DFT results

Q: What does r²SCAN give for KIr(PO4)2 [C2/m]?
A: The ΔHf is -1.89 eV per atom.

Task: estimate the r²SCAN result for Ba4CaMg5 [P4/mmm].
Answer: ΔHf -0.05 eV per atom

Task: estimate the r²SCAN result for MnNiAs [F-43m].
Answer: ΔHf -0.41 eV per atom

Q: What does r²SCAN give for Np3O12Rb4Sr [Im-3m]?
A: The ΔHf is -2.89 eV per atom.

Q: What does r²SCAN give for HgMgS2 [P3m1]?
A: The ΔHf is -0.92 eV per atom.

Q: What does r²SCAN give for Cs2H6O6Pb [R-3]?
A: The ΔHf is -1.24 eV per atom.

Task: estimate the r2SCAN+rVV10 result for LaMgRbS3 [Cmcm].
Answer: ΔHf -1.95 eV per atom

Task: estimate the r2SCAN+U result for MnF2 [Fm-3m].
Answer: ΔHf -2.93 eV per atom
Experimentally, MnF2 (P42/mnm) has a formation enthalpy of -190 kcal/mol (298 K).

Q: What does r²SCAN give for Mg2O6RuZn [R3]?
A: The ΔHf is -1.85 eV per atom.

Task: estimate the r2SCAN+rVV10 result for Tl2ThI4Br2 [C2/m].
Answer: ΔHf -1.23 eV per atom

Q: What does r2SCAN+rVV10 give for CsK2Se4V [I-42m]?
A: The ΔHf is -1.18 eV per atom.

Task: estimate the r2SCAN+U result for Li2CdMnF6 [R3].
Answer: ΔHf -2.88 eV per atom

Task: estimate the r²SCAN result for Ca2MnPt3Si4 [P-4m2].
Answer: ΔHf -0.90 eV per atom

Q: What does r²SCAN give for Ga4Mn5V [P4/mmm]?
A: The ΔHf is -0.20 eV per atom.

Q: What does r2SCAN+rVV10 give for La6Co2Pt [P-31m]?
A: The ΔHf is -0.20 eV per atom.

Task: estimate the r²SCAN result for SrPtWO6 [P312].
Answer: ΔHf -2.02 eV per atom